compound  system  method  remark  result
*MoO(C2H5)Cl3 → *MoO(C2H4)Cl3 + *H over Mo(110)  -  harmonic transition-state theory on r2SCAN+rVV10//rev-vdW-DF2  the same calculation in rev-vdW-DF2 missed its lab check on barriers; only an estimate, as no saddle converged  log₁₀ of the forward rate constant kf (s⁻¹) at 200 °C 13.0; log₁₀ of the forward rate constant kf (s⁻¹) at 300 °C 13.1; log₁₀ of the forward rate constant kf (s⁻¹) at 400 °C 13.1; 300 °C reverse rate constant per site at unit coverages, log10(k/s⁻¹) 3.6
reaction PhEt* + O* → cyclo[C(CHCH3)CHCHCHCHCH]* + OH* on Ru(0001)  PhEt: ethylbenzene  harmonic transition-state theory on RPBE//rev-vdW-DF2  a lower path, on which other bonds change too, may exist  log10(kf/s⁻¹) at 200 °C, per site at unit coverages -1.4; log10(kf/s⁻¹) at 300 °C, per site at unit coverages 1.1; log10(kf/s⁻¹) at 400 °C, per site at unit coverages 2.8; 300 °C reverse rate constant per site at unit coverages, log10(k/s⁻¹) 4.5